Simulation summary

[PBEsol ΔSCF on r2SCAN+rVV10 geometries] ZrO2(-111) (monoclinic, hydroxylated, bridging OH at 4.5 nm⁻²), surface Zr atom (bonded to 6 O, and to N of the adsorbate; 1.5 Å below the adsorbate-free surface's top heavy atom; one of 2 alike) beside intact adsorbed ZrCp(NMe2)3, 0.75 nm⁻² coverage (remark: its lab check passed, but had no case like this; partly dissociated, with a bond stretched by over 18%; its calibration, in a metal, may not carry over; a bond of the surface opens; less sure for a transition metal in a compound): core-level Zr 3d5/2 binding energy (from the vacuum level of the adsorbate-free surface, calibrated to one measured line) = 185.73 eV
[PBEsol ΔSCF on r2SCAN+rVV10 geometries] non-crystalline Al2O3 carrying 7.2 OH per nm² of surface, Zr atom (in C11H24N3Zr; bonded to 3 N and 5 C, and to O of the surface) of reacted ZrCp(NMe2)3 (turned into C11H24N3Zr (with H from the slab, on O)), 0.45 nm⁻² coverage (remark: its lab check passed, but had no case like this; one small patch, and a learned potential made the glass; the surface is metastable, as it has a lower form; its calibration, in a metal, may not carry over; other products may be lower; less sure for a transition metal in a compound): core-level Zr 3d5/2 binding energy (from the vacuum level of the adsorbate-free surface, calibrated to one measured line) = 185.97 eV